First-principles data

Compound; Space group; System; Theory; Remark; Result
Mo4AlS8; F-43m; -; GGA-PBEsol; doubtful; "density of states N(E) averaged over approximately EF ± 0.4 eV 0.368 states/eV per atom; DOS spin polarization near EF -11.76 %"
TiMo2SnS8; C2/m; -; GGA-PBE; -; density of states N(E) averaged over approximately EF ± 0.4 eV 0.495 states/eV per atom
AlB3As4; Imm2, no. 44; at 3 GPa; r²SCAN+rVV10; doubtful: the average over energy may be far from the value at the Fermi level itself, and can even change the other way; density of states N(E) averaged over approximately EF ± 0.4 eV 0.139 states/eV per atom
TiTaNbCo9; P4mm; -; PW91; -; density of states N(E) averaged over approximately EF ± 0.4 eV 1.205 states/eV per atom
LiFe6Ga4; R-3m; -3% biaxial strain in the (0001) plane; PW91; -; "density of states N(E) averaged over approximately EF ± 0.4 eV 0.561 states/eV per atom; DOS spin polarization near EF -24.23 %; largest on-site spin moment 1.931 μB"
Zr2S2SeTe; Pm, no. 6; -; PBE+D3(BJ); -; density of states N(E) averaged over approximately EF ± 0.4 eV 0.388 states/eV per atom
Ga5VTi; Pmc21, no. 26; +1% biaxial strain in the (010) plane; GGA-PBEsol; -; density of states N(E) averaged over approximately EF ± 0.4 eV 0.491 states/eV per atom
CoIr; R-3m, no. 166; -1.6% biaxial strain in the (0001) plane; GGA-PBEsol; -; "density of states N(E) averaged over approximately EF ± 0.4 eV 1.264 states/eV per atom; largest on-site spin moment 1.389 μB; strain energy per atom 15.29 meV/atom; mean in-plane stress (negative in compression) -12.66 GPa"
Ni2FeMn; Pmm2, no. 25; -3.6% uniaxial strain along [100], other dimensions held; GGA-PBEsol; doubtful; "density of states N(E) averaged over approximately EF ± 0.4 eV 1.193 states/eV per atom; DOS spin polarization near EF 1.71 %; largest on-site spin moment 2.311 μB; strain energy per atom 17.50 meV/atom; σ_uniaxial (tensile > 0) -16.47 GPa"
Al3Hf3C5; P63/mmc, no. 194; -; r²SCAN+SOC; -; density of states N(E) averaged over approximately EF ± 0.4 eV 0.076 states/eV per atom
TaNBr; P3m1; at 4.5 GPa; PBE+D3(BJ); -; density of states N(E) averaged over approximately EF ± 0.4 eV 0.402 states/eV per atom
AlP2N3; C2/m, no. 12; -; DFT-LDA; -; density of states N(E) averaged over approximately EF ± 0.4 eV 0.159 states/eV per atom
CrN; I4/mmm, no. 139; at 10 GPa; GGA-PBEsol; doubtful; density of states N(E) averaged over approximately EF ± 0.4 eV 0.606 states/eV per atom
Nb5N6; P63/mcm, no. 193; -; rev-vdW-DF2; doubtful; density of states N(E) averaged over approximately EF ± 0.4 eV 0.292 states/eV per atom
Pd4GeSi3; Pmc21, no. 26; -; GGA-PBE; -; density of states N(E) averaged over approximately EF ± 0.4 eV 0.261 states/eV per atom
Ni2Co3Si10; C2/m, no. 12; +3% uniaxial strain along [010]; SCAN; -; density of states N(E) averaged over approximately EF ± 0.4 eV 0.214 states/eV per atom